{"formula": "AgCu2PSe4", "sg": "I-42m", "xc": "PET-MAD-S 1.6+D3(BJ) (machine-learned potential)", "isotropic shear modulus μ (Hill approximation) [GPa]": 19.43, "Hill-averaged Young's modulus [GPa]": 52.98, "elastic modulus C11 [GPa]": 87.54, "elastic modulus C12 [GPa]": 60.73, "elastic modulus C13 [GPa]": 54.32, "elastic modulus C33 [GPa]": 72.75}